Compound; Space group; System; Functional; Remark; Result
a single Ru adatom on Ru(0001) with Pt in a quarter of its top layer; -; -; DFT-PBEsol; "not checked against measurements; the added element's arrangement is assumed"; activation energy for adatom hopping along the easiest direction 1.144 eV
amorphous InGaZnO₄ cooled from the melt at 270 K/ps; -; "In atom (with a share of the trapped electrons; neighbours O at 2.15, 2.22 and 2.33 Å; nearest metal Zn at 3.01 Å; 2.03 Å from the defect) at an O vacancy holding one H (charge -1; as H on metal; the missing O was bonded to 2 In and 1 Ga; nearest metals Zn at 1.7 Å, In at 2.0 Å, In at 2.5 Å, Zn at 3.0 Å and Ga at 3.5 Å)"; DFT-r2SCAN; "not checked against measurements; a learned potential made the glass; it may ionize in a larger cell; metals trap two of the electrons, and in HSE06 such forms are almost never as stable as charge +1; without the cell's charged background, about 0.2 eV higher per unit of positive charge; with the core hole its sign may differ"; "initial-state ΔBE(In 1s) vs. the In mean in the defect-free film -0.03 eV; In 1s binding energy shift in the initial-state approximation, relative to the same atom without the defect -0.60 eV"
HfSiO4; I41/amd; interstitial H, charge -1, atom: O with 1 Si at 1.72 Å and 2 Hf at 2.12 to 2.25 Å, 3.3 Å from the defect; HSE06 ΔSCF on r2SCAN geometries; such values missed their lab check; O 1s core-electron binding energy shift (ΔCEBE) relative to the pristine lattice -0.96 eV
gaseous TiCpBr; -; name: bromo(cyclopentadienyl)titanium; binary-encounter-Bethe (BEB) theory on Hartree-Fock orbitals with an ωB97M-V threshold; "not checked against measurements; Hartree-Fock's electronic state may differ from DFT's"; "maximum total electron-impact ionization cross section 18.2 Å²; energy of the electron-impact ionisation cross-section maximum 70 eV"
reactant complex of the gas-phase insertion Co(tmeda)Cl2 + SiCl2 → Co(SiCl3)(tmeda)Cl; -; "quartet; tmeda: tetramethylethylenediamine"; ωB97X-D3(BJ); -; "entropy relative to the separated reactants at 298 K and 1 bar -187.4 J/(mol K); Co–Cl bond length for the shorter additional bond between the two reactants 2.53 angstrom; Co-Cl Mayer bond index for the shorter of the additional bonds between the reactant fragments 0.33; cobalt–chlorine interatomic distance (longer additional reactant–reactant bond) 2.72 angstrom; Mayer BO (Co-Cl, longer additional reactant–reactant bond) 0.25; Hirshfeld charge of the first reactant fragment 0.13 e"
amorphous In-Ga-Zn oxide (In:Ga:Zn = 1:3:2); -; Zn atom (bonded to 5 O at 2.05 to 2.14 Å), defect-free, quenched sample 3; HSE06 on r2SCAN geometries; "such values missed their lab check; a learned potential made the glass"; ⁶⁷Zn NMR quadrupolar coupling parameter C_Q 18.1 MHz
amorphous In-Ga oxide (In:Ga = 1:5); -; O atom (bonded to 2 In and 2 Ga at 1.95 to 2.28 Å), defect-free, quenched sample 1; DFT-r2SCAN; "such values missed their lab check; a learned potential made the glass; the sign means little, as η is near 1"; "¹⁷O quadrupolar coupling constant C_Q 1.95 MHz; EFG asymmetry parameter η 0.97"
ScSi; Cmcm, #63; substitutional O (O_Si) in the off-centre configuration; DFT-r2SCAN; another form has nearly the same energy; "ΔV_rel, 192-site supercell -0.1 Å^3; minimum interatomic distance between the defect atom and Sc 1.96 angstrom; off-center displacement of the O defect atom 1.14 angstrom; Bader net charge of the oxygen atom forming the defect -1.38 e"
HfZrO4; Pc; Al on Zr's site, polar orthorhombic phase, Hf and Zr in alternate (001) planes, charge +1, spin 1, about C1 symmetry; PBEsol on HSE06 geometries; a lower, rearranged state exists; "net unpaired spin on all aluminum atoms combined -0.01 electrons; net unpaired spin on all hafnium atoms combined -0.03 electrons; net unpaired spin on all oxygen atoms combined 2.06 electrons; net unpaired spin on all zirconium atoms combined -0.02 electrons"
wurtzite CoO(0001) with 5.7 bridging OH per nm² (a model of native cobalt oxide); -; tricarbonyl(trimethylenemethane)ruthenium adsorbed, 1.40 nm² periodic slab model; r2SCAN+rVV10; not checked against measurements; energy change on adsorption of the intact molecule (negative if bound) -0.68 eV
elementary step *Al(N(CH₃)₂)Cl → *Al(N(CH₃)₂) + *Cl on the Al termination of Al₃Ta(110); -; -; RPBE//rev-vdW-DF2; this method puts whole depositions too far uphill; energy of reaction with all species adsorbed separately 0.74 eV
an isolated pair of neutral Mn and Zr atoms; -; lowest electronic state found; scalar-relativistic r2SCAN; -; "E_HOMO at R = 0.25 Å -4.16 eV; E_HOMO at R = 0.3 Å -5.16 eV; E_HOMO at R = 0.35 Å -5.55 eV; E_HOMO at R = 0.4 Å -4.70 eV; E_HOMO at R = 0.45 Å -4.83 eV; E_HOMO at R = 0.5 Å -3.94 eV"
amorphous In-Ga-Zn oxide (In:Ga:Zn = 2:2:1); -; O atom (bonded to 2 Ga and 1 Zn at 1.85 to 2.05 Å), defect-free, quenched sample 1; r2SCAN with semicore states; "such values missed their lab check; a learned potential made the glass"; ¹⁷O quadrupolar coupling constant C_Q 4.34 MHz
α-cristobalite SiO₂(101) with 4.9 single silanols per nm², after replacing 0.6 OH per nm² by Cl; -; in-plane supercell area: 1.63 nm2; rev-vdW-DF2//r2SCAN+rVV10; -; vacuum-level shift ΔE_vac from the unmodified surface, with the slab-interior potential as reference 0.07 eV
Al; Fm-3m, #225; Cu_Al-N_i pair, separated by 3.38 Å, 2 host atoms adjacent to both, 4 Al around N, 108-site supercell; DFT-r2SCAN; -; "change in relaxation volume upon pair formation 0.5 Å^3; maximum displacement d_max of the host atoms 0.14 angstrom; Cu Bader charge -0.87 e; shortest Cu-Al interatomic distance 2.72 angstrom; off-centre shift of copper relative to its lattice site 0.08 angstrom; N Bader charge -2.47 e"
reaction SiCl3* → SiCl2* + Cl* on Si-terminated ZrSi2(021) (axes c < a < b); -; -; r2SCAN+rVV10//rev-vdW-DF2; "the same calculation in rev-vdW-DF2 missed its lab check; the barrier may be too low, as DFT didn't follow the whole path"; activation barrier relative to the adsorbed reactant 0.50 eV